transition-state theory on r2SCAN+rVV10 predicts that the reaction C11H19O2* + H2O → Hthd + OH* at a full inhibitor layer of 2,2,6,6-tetramethyl-3,5-heptanedione (enol) (bound by Hthd + OH* → C11H19O2* + H2O; 1.7 per nm²) on amorphous HfO2 film surface with an areal OH density of 6.7/nm² (1.19 nm² surface unit cell, gas-phase pressure of 10 Pa) (remark: this method missed its lab check on layers' densities and losses; crowded by its periodic images; one patch of a glass that a learned potential made) has an Arrhenius parameter E_a for the rate constant from the adsorbed state at 250 °C of 1.86 eV, a log10 of the pre-exponential factor for the reaction from the adsorbed state in s⁻¹ at 250 °C of 13.1, a base-10 logarithm of the unimolecular rate constant from the adsorbed state in s⁻¹ at 250 °C of -4.8, a log10(k_rev/s⁻¹) at 250 °C of 12.4 and a log10 of the reactive sticking probability at 250 °C of -11.5.